Simulation summary

## amorphous germanium-arsenic-antimony-selenium (6 at.% Ge, 6 at.% As, 13 at.% Sb and 75 at.% Se)
r²SCAN+rVV10 results
remark: a learned potential made the glass
mean Born charge (As): 1.72 e
mean Born charge (Ge): 2.55 e
mean Born charge (Sb): 2.83 e
mean Born charge (Se): -0.82 e

## amorphous Si52Al28B20 oxide
r²SCAN+rVV10 results
remark: a learned potential made the glass
mean Born charge (Al): 2.69 e
mean Born charge (B): 2.23 e
mean Born charge (O): -1.63 e
mean Born charge (Si): 3.23 e

## a-Ta15Nb11.8Ge2O71.1
r²SCAN+rVV10 results
remark: a learned potential made the glass
mean Born charge (Ge): 4.09 e
mean Born charge (Nb): 6.09 e
mean Born charge (O): -2.47 e
mean Born charge (Ta): 6.37 e

## a-In26.4Zn8.7Ga3.7Sn2.5O58.8
r²SCAN+rVV10 results
remark: a learned potential made the glass
mean Born charge (Ga): 2.93 e
mean Born charge (In): 3.24 e
mean Born charge (O): -2.12 e
mean Born charge (Sn): 3.92 e
mean Born charge (Zn): 2.16 e

## a-Ge18.7Ta12.5O68.8
r²SCAN+rVV10 results
remark: a learned potential made the glass
mean Born charge (Ge): 3.63 e
mean Born charge (O): -2.04 e
mean Born charge (Ta): 5.65 e

## a-Hf20.7Si9Zr3.7O66.7
r²SCAN+rVV10 results
remark: a learned potential made the glass
mean Born charge (Hf): 4.87 e
mean Born charge (O): -2.26 e
mean Born charge (Si): 3.57 e
mean Born charge (Zr): 4.83 e

## a-Si26La14O34.2N25.8
r²SCAN+rVV10 results
remark: a learned potential made the glass
mean Born charge (La): 4.06 e
mean Born charge (N): -2.49 e
mean Born charge (O): -2.16 e
mean Born charge (Si): 3.16 e

## amorphous Si51Ca49 oxynitride with 39% N
r²SCAN+rVV10 results
remark: a learned potential made the glass
mean Born charge (Ca): 2.38 e
mean Born charge (N): -2.31 e
mean Born charge (O): -2.00 e
mean Born charge (Si): 2.96 e

## amorphous Ge47As8Se45
r²SCAN+rVV10 results
remark: a learned potential made the glass
mean Born charge (As): -0.63 e
mean Born charge (Ge): 1.98 e
mean Born charge (Se): -1.94 e

## a-B20Y12.8Al7.2O60
r²SCAN+rVV10 results
remark: a learned potential made the glass
mean Born charge (Al): 2.79 e
mean Born charge (B): 2.20 e
mean Born charge (O): -1.84 e
mean Born charge (Y): 3.67 e

## amorphous arsenic-antimony-tellurium (37 at.% As, 22 at.% Sb and 41 at.% Te)
r²SCAN+rVV10 results
remark: a learned potential made the glass
mean Born charge (As): 0.24 e
mean Born charge (Sb): 2.74 e
mean Born charge (Te): -1.60 e

## a-B16.9Si14.9Ca6.5O61.7
r²SCAN+rVV10 results
remark: a learned potential made the glass
mean Born charge (B): 2.20 e
mean Born charge (Ca): 2.37 e
mean Born charge (O): -1.62 e
mean Born charge (Si): 3.20 e